Simulation summary

[HSE06] oxygen vacancy with incorporated hydrogen near the interface between amorphous HfO2 and the amorphous InGaZnO4 beneath it, z = 0.0 Å into amorphous HfO2, with z = 0 at interface 1 (remark: one site in one model; includes a wider rearrangement of the stack; a lower structure may be missing; the passivant doesn't stay bonded at the defect; its depth differs with its charge; not checked against measurements): passivation reaction energy referenced to H2 molecules, with the Fermi level at mid-gap of amorphous InGaZnO4 (negative = exothermic) = -2.09 eV
[HISS] Al on In's site with added H near the interface of amorphous HfO2 on amorphous In2O3, 0.3 Å into the amorphous In2O3 from interface 1 (remark: one site in one model; not checked against measurements): passivation reaction energy referenced to H2 molecules, with the Fermi level at mid-gap of amorphous In2O3 (negative = exothermic) = -2.36 eV